DFT results

ωB97M-V//r2SCAN+rVV10 run on α-cristobalite SiO2(101) surface with a single-silanol density of 4.9 nm⁻², reaction O-H* + SiMe3(NMe2) + H2O → O-SiMe3* + HNMe2 + H2O (first ligand exchange), surface cell area 1.63 nm² (remark: not checked against measurements) finished: pre-reaction co-adsorption energy of both molecules, negative for binding = -1.60 eV, net reaction energy including product desorption, from separated reactants to separated products = -1.01 eV, energy change from separated reactants to products still adsorbed on the surface = -2.02 eV, total desorption energy of the two gaseous products = 1.01 eV
r2SCAN+rVV10 run on Si(100)-(2×1) passivated with one H per dimer atom (two per dimer), etch step (*Si)2Si(OH)2 + H2O(g) + NH3(g) → (*Si)Si(OH)3 + *SiH + NH3(g) (H2O breaking the Si-Si back bond, with NH3 as the proton's relay; once the site has reacted with 1 H2O), surface unit cell of 1.18 nm² (remark: not checked against measurements) finished: E_coads of both molecules before reaction (negative if bound) = -1.05 eV, reaction energy ΔE = E(separated products) − E(separated reactants) = -0.84 eV, energy of reaction at the most favorable site found, from isolated reactants to desorbed products = -0.91 eV, reaction energy with products still adsorbed, relative to the separated reactants = -1.38 eV, energy to desorb the gaseous product = 0.54 eV